## orthorhombic Ni8Zn (Immm)
r2SCAN+rVV10 results
net magnetic moment: 0.56 μB/atom

## stannite-type copper magnesium tin sulfide(001) surface
the study of adsorption in HSE06 (starting from r2SCAN+rVV10's structures) results
adsorption energy of H by HSE06: 1.05 eV